Crystal & Space group & System & Theory & Remark & Average phonon-defect scattering rate at 3 THz [ns⁻¹] & Average phonon-defect scattering rate at 4 THz [ns⁻¹] & Average phonon-defect scattering rate at 6 THz [ns⁻¹] & Average phonon-defect scattering rate at 8 THz [ns⁻¹] & Average phonon-defect scattering rate at 12 THz [ns⁻¹] & Average phonon-defect scattering rate at 16 THz [ns⁻¹] \\
\hline
wurtzite BeO & P63mc & F on O's site, charge +1, no free-carrier scattering, 1e20 defects/cm³ & HSE06 (partly with r²SCAN force constants) + T-matrix and Boltzmann transport & the same calculation in r2SCAN missed its lab check on dopants that give free carriers; the defect's scattering is probably a little low & 0.22 & 0.78 & 15 & 39 & 59 & 45 \\